4H-carborundum, Sn-on-C substitution (Sn_C), 4H polytype, hexagonal (h) C site, charge +1, 1 unpaired electron, no free-carrier scattering, averaged over directions
functional: r²SCAN + T-matrix and Boltzmann transport
remark: this method missed its lab check on dopants that give free carriers; the defect's scattering is probably a little low; leaves out scattering by the defect's spin or reorientation; rough, as its electronic state depends on the k-points
threshold defect concentration (lowering the lattice thermal conductivity at 300 K by 10%): 9.8e+17 cm⁻³
threshold defect concentration (lowering the lattice thermal conductivity at 300 K by 50%): 2.4e+19 cm⁻³